First-principles data

* aluminum nitride, sulfur–zirconium defect pair (S_N–Zr_Al), charge -1, spin 1/2, about C1 symmetry, nucleus: Al with 3 N at 1.85 to 1.87 Å and 1 S at 2.18 Å, 3.76 Å from the atom with the most spin: DD-PBE0 on HSE06 geometries (remark: the ground state is unsure; the isotropic part lacks core polarization) isotropic component of the aluminum-27 hyperfine interaction 34.0 MHz, ²⁷Al dipolar hyperfine coupling b (A∥ = a_iso + 2b) 2.46 MHz